{"formula": "FeLa₂MgO₆", "sg": "P2₁/c", "xc": "DFT (PBE)", "formation energy [eV per atom]": -2.67}
{"formula": "FeCl3", "sg": "Cm", "xc": "r2SCAN+rVV10", "formation energy [eV per atom]": -1.11, "lab value": "FeCl3 (BiI3 type, R-3): formation enthalpy = -95.46 kcal/mol, or -1.035 eV/atom (298 K)"}
{"formula": "KPdMoF6", "sg": "P4/nmm", "xc": "r2SCAN+U", "formation energy [eV per atom]": -2.38}
{"formula": "CuNa₂RbS₂", "sg": "I4/mmm", "xc": "r2SCAN meta-GGA", "formation energy [eV per atom]": -1.05}
{"formula": "Rb2PtS2", "sg": "Immm", "xc": "HSEsol", "formation energy [eV per atom]": -1.08}
{"formula": "B₂EuF₂O₃", "sg": "P2₁", "xc": "r2SCAN meta-GGA", "formation energy [eV per atom]": -3.05}
{"formula": "AsLaNi", "sg": "I4₁md", "case": "NM calculation", "xc": "DFT (PBE)", "formation energy [eV per atom]": -1.07}
{"formula": "Tl4GeTe4", "sg": "P-421c", "case": "no spin", "xc": "r2SCAN+rVV10", "formation energy [eV per atom]": -0.23}
{"formula": "Au₃Na₂RbSb₂", "sg": "R-3m", "xc": "r2SCAN meta-GGA", "formation energy [eV per atom]": -0.49}
{"formula": "F₆GaKTl₂", "sg": "R-3", "xc": "DFT (PBEsol)", "formation energy [eV per atom]": -2.36}
{"formula": "KLaAlF7", "sg": "P21/c", "case": "no spin", "xc": "r2SCANh", "formation energy [eV per atom]": -4.02}
{"formula": "Co₃La₂O₉", "sg": "P-3m1", "xc": "r2SCAN meta-GGA", "formation energy [eV per atom]": -1.94}
{"formula": "Co₆CuO₇", "sg": "C2/m", "xc": "r2SCAN+U", "formation energy [eV per atom]": -1.15}
{"formula": "La₃N₆V₂", "sg": "I4/mmm", "case": "NM calculation", "xc": "r2SCAN meta-GGA", "formation energy [eV per atom]": -1.53}
{"formula": "HgAl2CrCl8", "sg": "P-4", "xc": "r2SCAN+U", "formation energy [eV per atom]": -1.45}
{"formula": "beta-Br₃Ti", "xc": "r2SCAN+rVV10", "formation energy [eV per atom]": -1.44, "lab value": "Br3Ti (phase not stated): formation enthalpy = -131.4 kcal/mol (298 K)"}
{"formula": "Rb2CrF4", "sg": "I4/mmm", "xc": "r2SCAN+U", "formation energy [eV per atom]": -2.88}
{"formula": "BBe₂LiS₄", "sg": "Pmn2₁", "xc": "DFT (PBE)", "formation energy [eV per atom]": -0.92}
{"formula": "H₃Zr", "sg": "R-3c", "xc": "r2SCAN meta-GGA", "formation energy [eV per atom]": -0.28}
{"formula": "ClFGd", "sg": "R3m", "xc": "r2SCAN+rVV10", "formation energy [eV per atom]": -3.01}
{"formula": "BeFe₃Si₃", "sg": "I4mm", "xc": "r2SCAN meta-GGA", "formation energy [eV per atom]": -0.26}
{"formula": "K2Tl8Se5", "sg": "C2", "xc": "r2SCAN+rVV10", "formation energy [eV per atom]": -0.58}
{"formula": "beta-Mg₂Si", "xc": "r2SCAN+rVV10", "formation energy [eV per atom]": -0.20, "lab value": "formation enthalpy = -63.59 kJ/mol (cubic)"}
{"formula": "BrNZn₂", "sg": "Ima2", "xc": "HSE06 hybrid DFT", "formation energy [eV per atom]": -0.43}